Tiᵢ in monoclinic HfO₂ (N↑ − N↓ equivalent to 0 μB at q = +4 and 1 μB at q = +3) was studied in HISS (remark: the host also self-traps holes; such values missed their lab check), where its emission bandwidth at 0 K for hole capture by a center of charge +3 equals 0.51 eV.